Computed values

CeSn in P6$_3$/mmc, no. 194, (10$\bar{1}$0) surface, 11.3-Å-thick slab by HSE06 (remark: doubtful) => electronic DOS in a window of about ±0.2 eV centered on the Fermi energy 1.750 states/eV per atom
Lu$_3$Pd$_4$ in R$\bar{3}$, no. 148 by PBEsol => electronic DOS in a window of about ±0.4 eV centered on the Fermi energy 0.469 states/eV per atom
Ga5AlP6 in P-4m2, Si substituting for Ga (site 3 of 3), 1 in 20 by PBEsol+D3(BJ) (remark: doubtful) => total spin moment m$_s$ of the cell 0.400 μ_B, maximum local spin moment 0.036 μ_B
Mo$_2$Se$_3$Te, 2D sheet by PBEsol => calculated widest DOS gap near the Fermi level E$_F$ 1.402 eV, calculated energy separation between the highest filled and lowest empty states 1.402 eV
Cu$_2$CdGeS$_3$Te in Cm, no. 8 by WC (remark: doubtful: it includes the strain energy of another functional's geometry) => formation energy -0.33 eV per atom
Fe$_2$CoGe in F$\bar{4}$3m, no. 216, Fe-site Mn (next to 4 Co and 4 Fe), 1 in every 16 substituted by PBEsol => electronic DOS in a window of about ±0.4 eV centered on the Fermi energy 0.645 states/eV per atom, DOS spin polarization near E$_F$ 9.77 %, total spin moment m$_s$ of the cell 39.23 μ_B, maximum local spin moment 2.734 μ_B
magnesium metagermanate ilmenite, Mg-site Au, 1 in every 8 substituted by MN15-L => total spin moment m$_s$ of the cell 1 μ_B, maximum local spin moment 0.536 μ_B
TaRuRhGa in I$\bar{4}$m2, no. 119 by r2SCAN => electronic DOS in a window of about ±0.2 eV centered on the Fermi energy 0.266 states/eV per atom, average Fermi velocity 6.578 10⁵ m/s